First-principles data

At the r²SCAN level, Ba5Sb2P2 (Cc) shows a mean nearest-neighbour distance of P of 2.936 Å and a mean nearest-neighbour distance of Sb of 3.017 Å. At the rVV10 level, SbP3S2Se4 (Cm) shows a mean nearest-neighbour distance of P of 2.217 Å and a mean nearest-neighbour distance of Sb of 2.648 Å.